crystal & space group & system & theory & result & lab value \\
\hline
CsCl-type CsBr & - & - & GW (G₀W₀@LDA) & computed energy gap 6.67 eV & band gap = 7.18 eV \\
PbHgS2 & R3m & - & optB88-vdW & computed energy gap 0.63 eV & - \\
BaSrTiRuO6 & P4mm & -2.25% biaxial strain in the (110) plane & CHGNet 0.3.0 (machine-learned potential) & strain energy 11.14 meV per atom; half-trace of the in-plane stress tensor (compression negative) -6.386 GPa & - \\
WS2 & - & nanosheet & rev-vdW-DF2 & computed energy gap 0.00 eV & - \\